{"formula": "ZrTaN2", "sg": "P6_3/mmc, #194", "xc": "r²SCAN", "theoretical density [g cm⁻³]": 11.09, "formation energy with respect to competing phases [meV/atom]": 138, "cohesive energy of the solid [eV/atom]": 7.32, "density of states at the Fermi energy [per eV per atom]": 0.45}
{"formula": "Nd2Ti3O9", "sg": "C2/m, #12", "xc": "GGA-PBEsol", "theoretical density [g cm⁻³]": 5.62}
{"formula": "LaIrGa", "sg": "I4_1md, #109", "xc": "r²SCAN", "theoretical density [g cm⁻³]": 9.85, "formation energy with respect to competing phases [meV/atom]": 45, "cohesive energy of the solid [eV/atom]": 5.44, "density of states at the Fermi energy [per eV per atom]": 0.63}
{"formula": "KAs4O6Cl", "sg": "P6/mmm, #191", "xc": "r2SCAN+rVV10", "theoretical density [g cm⁻³]": 3.76, "formation energy with respect to competing phases [meV/atom]": -12, "cohesive energy of the solid [eV/atom]": 4.11}
{"formula": "Ti2Al7C", "sg": "R-3m, #166", "xc": "GGA-PBEsol", "theoretical density [g cm⁻³]": 3.19, "density of states at the Fermi energy [per eV per atom]": 0.48}
{"formula": "YThH6", "sg": "Pm-3, #200", "xc": "GGA-PBE", "theoretical density [g cm⁻³]": 7.10, "formation energy with respect to competing phases [meV/atom]": 40, "cohesive energy of the solid [eV/atom]": 3.53, "density of states at the Fermi energy [per eV per atom]": 0.25}
{"formula": "La2LuTh", "sg": "P-3m1", "xc": "GGA-PBEsol", "theoretical density [g cm⁻³]": 9.01, "density of states at the Fermi energy [per eV per atom]": 1.46}
{"formula": "ScTiN", "sg": "P3m1", "xc": "r²SCAN", "theoretical density [g cm⁻³]": 4.19, "cohesive energy of the solid [eV/atom]": 5.85, "density of states at the Fermi energy [per eV per atom]": 0.531}
{"formula": "KCuHfS3", "sg": "Cmcm, #63", "xc": "r2SCAN+rVV10", "theoretical density [g cm⁻³]": 5.01, "formation energy with respect to competing phases [meV/atom]": -91, "cohesive energy of the solid [eV/atom]": 4.98}
{"formula": "Th2Mo2C3", "sg": "C2/m, #12", "xc": "r²SCAN", "theoretical density [g cm⁻³]": 10.21, "formation energy with respect to competing phases [meV/atom]": 39, "cohesive energy of the solid [eV/atom]": 6.91, "density of states at the Fermi energy [per eV per atom]": 0.30}
{"formula": "Ba2Ru2AuB2", "sg": "I4/mmm, #139", "xc": "GGA-PBEsol", "theoretical density [g cm⁻³]": 7.87, "density of states at the Fermi energy [per eV per atom]": 0.93}
{"formula": "KTaSiO5", "sg": "Cm, #8", "xc": "r²SCAN", "theoretical density [g cm⁻³]": 4.89, "formation energy with respect to competing phases [meV/atom]": 47, "cohesive energy of the solid [eV/atom]": 6.40}
{"formula": "TiCuIn2", "sg": "P4/mmm, #123", "xc": "GGA-PBE", "theoretical density [g cm⁻³]": 7.75, "formation energy with respect to competing phases [meV/atom]": 101, "cohesive energy of the solid [eV/atom]": 3.38, "density of states at the Fermi energy [per eV per atom]": 0.59}
{"formula": "Cs3RbAg4", "sg": "Im-3m, #229", "xc": "r2SCAN+rVV10", "theoretical density [g cm⁻³]": 4.78, "formation energy with respect to competing phases [meV/atom]": 159, "cohesive energy of the solid [eV/atom]": 1.82, "density of states at the Fermi energy [per eV per atom]": 0.04}
{"formula": "CsBaH3", "sg": "P4/mbm, #127", "xc": "r2SCAN+rVV10", "theoretical density [g cm⁻³]": 3.39, "formation energy with respect to competing phases [meV/atom]": 93, "cohesive energy of the solid [eV/atom]": 2.42}
{"formula": "ScTi3Be2Si4", "sg": "Cm, #8", "xc": "r²SCAN", "theoretical density [g cm⁻³]": 3.81, "cohesive energy of the solid [eV/atom]": 5.06, "density of states at the Fermi energy [per eV per atom]": 0.383}
{"formula": "Ca2Pd4Zn3Al3", "sg": "P6/mmm, #191", "xc": "r2SCAN+rVV10", "theoretical density [g cm⁻³]": 6.23, "formation energy with respect to competing phases [meV/atom]": 28, "cohesive energy of the solid [eV/atom]": 3.87, "density of states at the Fermi energy [per eV per atom]": 0.48}
{"formula": "KBa2NH2", "sg": "P-3m1, #164", "xc": "r2SCAN+rVV10", "theoretical density [g cm⁻³]": 3.94, "cohesive energy of the solid [eV/atom]": 3.05}
{"formula": "Rb3LuGe3O9", "sg": "P1, #1", "xc": "r²SCAN", "theoretical density [g cm⁻³]": 4.85, "formation energy with respect to competing phases [meV/atom]": -36, "cohesive energy of the solid [eV/atom]": 4.99}
{"formula": "TlH3S2", "sg": "Pmma", "xc": "r2SCAN+rVV10", "theoretical density [g cm⁻³]": 3.69, "formation energy with respect to competing phases [meV/atom]": 58, "cohesive energy of the solid [eV/atom]": 2.77}
{"formula": "RbTlTeO3", "sg": "Pmn2_1, #31", "xc": "r²SCAN", "theoretical density [g cm⁻³]": 5.66, "cohesive energy of the solid [eV/atom]": 3.51}
{"formula": "SrAc2S2F4", "sg": "I4/mmm, #139", "xc": "r2SCAN+rVV10", "theoretical density [g cm⁻³]": 6.55, "formation energy with respect to competing phases [meV/atom]": 7, "cohesive energy of the solid [eV/atom]": 5.94}
{"formula": "cubic sodium tantalate", "sg": "Pm-3m, #221", "xc": "r2SCAN+rVV10", "theoretical density [g cm⁻³]": 6.85, "formation energy with respect to competing phases [meV/atom]": 30, "cohesive energy of the solid [eV/atom]": 6.51, "experimental value": "NaTaO3 (perovskite type, Pnma): density = 7.119 g/cm³ (X-ray cell volume)"}
{"formula": "sodium trititanate", "sg": "P2_1/m, #11", "xc": "r2SCAN+rVV10", "theoretical density [g cm⁻³]": 3.49, "formation energy with respect to competing phases [meV/atom]": 15, "cohesive energy of the solid [eV/atom]": 6.14, "experimental value": "density = 3.507 g/cm³"}
{"formula": "CdIn2I8", "sg": "P-3, #147", "xc": "rev-vdW-DF2", "theoretical density [g cm⁻³]": 4.50}
{"formula": "PdPtS2", "sg": "P4_2/m, #84", "xc": "r²SCAN", "theoretical density [g cm⁻³]": 8.79, "formation energy with respect to competing phases [meV/atom]": 15, "cohesive energy of the solid [eV/atom]": 4.41}
{"formula": "MnVN2", "sg": "P4/mmm", "xc": "r²SCAN", "theoretical density [g cm⁻³]": 6.12, "formation energy with respect to competing phases [meV/atom]": 69, "cohesive energy of the solid [eV/atom]": 5.27, "density of states at the Fermi energy [per eV per atom]": 0.50}
{"formula": "Hg2Pb", "sg": "P6_222, #180", "xc": "r²SCAN", "theoretical density [g cm⁻³]": 12.49, "cohesive energy of the solid [eV/atom]": 1.21, "density of states at the Fermi energy [per eV per atom]": 0.41}
{"formula": "RaNbO3", "sg": "R-3m, #166", "xc": "r²SCAN", "theoretical density [g cm⁻³]": 7.93, "cohesive energy of the solid [eV/atom]": 6.23, "density of states at the Fermi energy [per eV per atom]": 0.157}
{"formula": "Al4O2(BO4)(BO3)", "sg": "Cmc21", "xc": "r²SCAN", "theoretical density [g cm⁻³]": 3.02, "formation energy with respect to competing phases [meV/atom]": 29, "cohesive energy of the solid [eV/atom]": 6.53}
{"formula": "SrCu", "sg": "P63/mmc", "xc": "r²SCAN", "theoretical density [g cm⁻³]": 4.02, "formation energy with respect to competing phases [meV/atom]": -36, "cohesive energy of the solid [eV/atom]": 2.92, "density of states at the Fermi energy [per eV per atom]": 0.51}
{"formula": "LiLa2FeO6", "sg": "R-3", "xc": "r2SCAN+U", "theoretical density [g cm⁻³]": 6.43, "formation energy with respect to competing phases [meV/atom]": -29}